| Crystal | Symmetry | System | Theory | Remark | Result |
|---|---|---|---|---|---|
| Ga (gallium) | Fmmm | - | PBE+D3(BJ) | - | density of states within about 0.4 eV of the Fermi energy 0.348 states/eV per atom; largest normal-mode wavenumber at the simulation cell's Brillouin-zone center 182.8 cm⁻¹ |
| NiCr2Se4 | Fd-3m | +0.75% [001] uniaxial strain | PBE | doubtful | density of states within about 0.4 eV of the Fermi energy 0.551 states/eV per atom; spin polarization P close to the Fermi level 56.83 %; largest local magnetic moment (spin contribution) 2.783 μ_B; E(ε) − E(0) 0.161 meV/atom; uniaxial stress σ (positive in tension) 0.422 GPa |
| Fe5CuSe6 | R-3 | - | PBE | - | density of states within about 0.4 eV of the Fermi energy 0.955 states/eV per atom; spin polarization P close to the Fermi level -34.94 %; largest local magnetic moment (spin contribution) 2.604 μ_B |
| PtSnNb2Se8 | P3m1 | - | PBE | - | density of states within about 0.4 eV of the Fermi energy 0.373 states/eV per atom |
| RbAgF3 | Pm-3m | starting from the Pm-3m structure | WC | - | density of states within about 0.4 eV of the Fermi energy 0.254 states/eV per atom |
| Sr5Cr5Si6 | Cm | constrained to the Sr5Mo5Si6 lattice | r2SCAN | doubtful | density of states within about 0.4 eV of the Fermi energy 0.398 states/eV per atom; spin polarization P close to the Fermi level 5.53 %; largest local magnetic moment (spin contribution) 2.708 μ_B |
| VNbO4 | P21/c | magnetic ordering: ferromagnetic | PW91 | - | density of states within about 0.4 eV of the Fermi energy 0.422 states/eV per atom; spin polarization P close to the Fermi level 82.73 %; largest local magnetic moment (spin contribution) 1.514 μ_B |
| WTiO4 | Pmn21 | +2% biaxial strain in the (001) plane, other dimensions held | r2SCAN | - | density of states within about 0.4 eV of the Fermi energy 0.428 states/eV per atom; E(ε) − E(0) 13.37 meV/atom; average in-plane stress (tensile positive) 9.909 GPa |
| Ti3V2Si3 | P63/mcm | +1.5% biaxial strain in the (10-10) plane | PBE | - | density of states within about 0.4 eV of the Fermi energy 0.718 states/eV per atom; E(ε) − E(0) 5.625 meV/atom; average in-plane stress (tensile positive) 4.342 GPa |
| RuCo3NiSi10 | Cm | +2% uniaxial strain along [010] | LDA | - | density of states within about 0.4 eV of the Fermi energy 0.368 states/eV per atom |
| TaNb2N3 | C2/m | P = 5 GPa | PBE | - | density of states within about 0.4 eV of the Fermi energy 0.377 states/eV per atom |
| CoGe2 (cobalt digermanide) | Cmce | +1% [010] uniaxial strain | vdW-DF2 | - | density of states within about 0.4 eV of the Fermi energy 0.435 states/eV per atom |